First-principles data

[r2SCAN+U] Ca2Mn3O8 in C2/m, No. 12: electron density of states mass = 3.7 m_e, effective density of conduction states at 300 K = 1.8e+20 per cm³, distance to the next conduction band of its spin = 0.26 eV, distance to the conduction bottom of the other spin = 0.67 eV, hole mass = 6.9 m_e, hole density of states mass = 5.8 m_e
[r2SCAN] CsZn2HP2O8 in Cmce, No. 64: electron density of states mass = 0.52 m_e, effective density of conduction states at 300 K = 9.4e+18 per cm³, distance to the next conduction band = 2.07 eV, hole mass = 7.2 m_e, hole density of states mass = 6.6 m_e, effective density of valence states at 300 K = 4.3e+20 per cm³
[r2SCAN+rVV10] Tl2Au2ThTe4 in C2/m: electron density of states mass = 1.2 m_e, effective density of conduction states at 300 K = 3.1e+19 per cm³, distance to the next conduction band = 0.46 eV, hole mass = 1.3 m_e, hole density of states mass = 1.6 m_e, effective density of valence states at 300 K = 4.9e+19 per cm³
[r2SCAN] KBaB5O9 in P2_1/c, No. 14: electron density of states mass = 0.69 m_e, effective density of conduction states at 300 K = 1.4e+19 per cm³, distance to the next conduction band = 0.42 eV, hole mass = 7.1 m_e, hole density of states mass = 6.8 m_e, effective density of valence states at 300 K = 4.4e+20 per cm³
[r2SCAN+rVV10] Sr2LaGaSe5 in Cmc2_1, No. 36: electron density of states mass = 0.30 m_e, effective density of conduction states at 300 K = 4.2e+18 per cm³, distance to the next conduction band = 0.50 eV, hole mass = 1.0 m_e, hole density of states mass = 1.5 m_e, effective density of valence states at 300 K = 4.5e+19 per cm³
[r2SCAN+rVV10] KIn2GaBr4 in P2/m, No. 10: electron density of states mass = 0.40 m_e, effective density of conduction states at 300 K = 6.4e+18 per cm³, distance to the next conduction band = 0.31 eV, hole mass = 0.33 m_e, hole density of states mass = 0.48 m_e, effective density of valence states at 300 K = 8.3e+18 per cm³
[r2SCAN+rVV10] K3Bi2CrSe6 in C2/m, No. 12: electron density of states mass = 3.5 m_e, effective density of conduction states at 300 K = 1.6e+20 per cm³, distance to the next conduction band of its spin = 0.01 eV, hole mass = 1.4 m_e, hole density of states mass = 7.2 m_e, effective density of valence states at 300 K = 4.9e+20 per cm³
[r2SCAN+rVV10] C7H5FeNO5 in P21/c: electron density of states mass = 5.0 m_e, effective density of conduction states at 300 K = 2.8e+20 per cm³, distance to the next conduction band of its spin = 0.00 eV, distance to the conduction bottom of the other spin = 0.23 eV, hole mass = 18 m_e, hole density of states mass = 9.7 m_e
[r2SCAN] TlCr2V3S8 in Cm, No. 8: electron density of states mass = 10 m_e, effective density of conduction states at 300 K = 8.5e+20 per cm³, distance to the next conduction band of its spin = 0.12 eV, distance to the conduction bottom of the other spin = 0.06 eV, hole mass = 1.7 m_e, hole density of states mass = 1.5 m_e
[r2SCAN] Sr2CeO4 in Pbam: electron density of states mass = 24 m_e, effective density of conduction states at 300 K = 3e+21 per cm³, distance to the next conduction band = 0.00 eV, hole mass = 5.0 m_e, hole density of states mass = 4.2 m_e, effective density of valence states at 300 K = 2.1e+20 per cm³
[r2SCAN+rVV10] Cs2MgGeTe4 in I-42m: electron density of states mass = 0.49 m_e, effective density of conduction states at 300 K = 8.7e+18 per cm³, distance to the next conduction band = 2.29 eV, hole mass = 0.89 m_e, hole density of states mass = 1.7 m_e, effective density of valence states at 300 K = 5.4e+19 per cm³
[r2SCAN] KNaNbOF5 in Pna21: electron density of states mass = 48 m_e, effective density of conduction states at 300 K = 8.4e+21 per cm³, distance to the next conduction band = 0.00 eV, hole density of states mass = 38 m_e, effective density of valence states at 300 K = 6e+21 per cm³, distance to the next valence band = 0.00 eV
[r2SCAN] sodium hexachlororhodate in P-31c, No. 163: electron density of states mass = 8.1 m_e, effective density of conduction states at 300 K = 5.7e+20 per cm³, distance to the next conduction band = 0.00 eV, hole mass = 7.3 m_e, hole density of states mass = 16 m_e, effective density of valence states at 300 K = 1.7e+21 per cm³
[r2SCAN] Cm2Tc2O7 in Fd-3m, No. 227: electron density of states mass = 4.8 m_e, effective density of conduction states at 300 K = 2.7e+20 per cm³, distance to the next conduction band of its spin = 0.00 eV, hole mass = 3.8 m_e, hole density of states mass = 3.6 m_e, effective density of valence states at 300 K = 1.7e+20 per cm³
[r2SCAN] BiGaO3 in P4mm, No. 99: electron density of states mass = 0.37 m_e, effective density of conduction states at 300 K = 5.7e+18 per cm³, distance to the next conduction band = 2.78 eV, hole mass = 0.78 m_e, hole density of states mass = 1.6 m_e, effective density of valence states at 300 K = 5.3e+19 per cm³
[r2SCAN+rVV10] Al3AsTe3 in Cm, No. 8: electron density of states mass = 0.84 m_e, effective density of conduction states at 300 K = 1.9e+19 per cm³, distance to the next conduction band = 0.22 eV, hole mass = 0.69 m_e, hole density of states mass = 2.5 m_e, effective density of valence states at 300 K = 9.9e+19 per cm³
[r2SCAN+rVV10] Cs3NaBe2Cl8 in P-3m1, No. 164: electron density of states mass = 0.41 m_e, effective density of conduction states at 300 K = 6.5e+18 per cm³, distance to the next conduction band = 0.58 eV, hole mass = 8.4 m_e, hole density of states mass = 11 m_e, effective density of valence states at 300 K = 9.1e+20 per cm³
[r2SCAN+rVV10] Tl2OsBr4F2 in C2/m: electron density of states mass = 9.9 m_e, effective density of conduction states at 300 K = 7.8e+20 per cm³, distance to the next conduction band of its spin = 0.00 eV, hole mass = 3.9 m_e, hole density of states mass = 5.6 m_e, effective density of valence states at 300 K = 3.3e+20 per cm³
[r2SCAN] ScGa(BO3)2 in R-3: electron density of states mass = 7.4 m_e, effective density of conduction states at 300 K = 5e+20 per cm³, distance to the next conduction band = 0.03 eV, hole mass = 2.4 m_e, hole density of states mass = 7.0 m_e, effective density of valence states at 300 K = 4.6e+20 per cm³
[r2SCAN] K3Ag2Zr4F23 in P2_1/c, No. 14: electron density of states mass = 9.6 m_e, effective density of conduction states at 300 K = 7.5e+20 per cm³, distance to the next conduction band of its spin = 0.00 eV, distance to the conduction bottom of the other spin = 4.52 eV, hole mass = 47 m_e, hole density of states mass = 13 m_e
[r2SCAN+U] Ni15O16 in R-3m, No. 166: electron density of states mass = 1.8 m_e, effective density of conduction states at 300 K = 6.1e+19 per cm³, distance to the next conduction band of its spin = 0.06 eV, distance to the conduction bottom of the other spin = 2.47 eV, hole mass = 1.4 m_e, hole density of states mass = 1.8 m_e
[r2SCAN] LiBC4O8 in Pnma, No. 62: electron density of states mass = 7.2 m_e, effective density of conduction states at 300 K = 4.8e+20 per cm³, distance to the next conduction band = 0.00 eV, hole mass = 14 m_e, hole density of states mass = 13 m_e, effective density of valence states at 300 K = 1.2e+21 per cm³
[r2SCAN] BaRuO4 in P2_1/c, No. 14: electron density of states mass = 13 m_e, effective density of conduction states at 300 K = 1.2e+21 per cm³, distance to the next conduction band of its spin = 0.00 eV, hole mass = 23 m_e, hole density of states mass = 15 m_e, effective density of valence states at 300 K = 1.5e+21 per cm³
[r2SCAN+rVV10] NaBaYBr6 in P-31c, No. 163: electron density of states mass = 6.1 m_e, effective density of conduction states at 300 K = 3.7e+20 per cm³, distance to the next conduction band = 0.00 eV, hole mass = 4.4 m_e, hole density of states mass = 9.8 m_e, effective density of valence states at 300 K = 7.6e+20 per cm³